First-principles data

According to r2SCAN+D3(BJ), orthorhombic C₂H₆Cl₅SeTa (Cmc2₁, No. 36) has a ΔEf of -0.78 eV/atom.
According to r2SCAN+rVV10, tetragonal RbIF (I4/mmm, No. 139) has a cell volume per atom of 29.5 Å3/atom.
At the SOGGA level, V3FeAl2C2 (P3m1) (-2% biaxial strain in the (0001) plane) shows a mean density of states in a window of roughly ±0.2 eV centred on EF of 0.507 states/eV per atom, a spin polarisation in the vicinity of the Fermi level of -17.65 % and a maximum spin magnetic moment on a single atom of 1.476 Bohr magnetons.
At the TASK level, triclinic C₈H₆I₄ (P1̄, No. 2) (at 3 GPa) shows a theoretical band gap of 2.60 eV.